## Co15V2Zr2 [#166]
DFT-r2SCAN results
magnetic moment: 1.1 μB per atom

## Ba6Zn2N [P21/c]
DFT-r2SCAN results
magnetic moment: 0.1 μB per atom

## Cu2GdRbP2 [#164]
DFT-r2SCAN results
magnetic moment: 0.0 μB per atom

## Fe21V2B6 [#225]
DFT-r2SCAN results
magnetic moment: 1.6 μB per atom

## PbCa2NaCl8 [#10]
r2SCAN+rVV10 results
magnetic moment: 0.0 μB per atom

## MnBiO4 [#63]
r2SCAN+U results
magnetic moment: 0.0 μB per atom

## MnSr2S2F2 [#115]
DFT-r2SCAN results
magnetic moment: 0.0 μB per atom

## PuLuO4 [#123]
r2SCAN+U results
magnetic moment: 0.5 μB per atom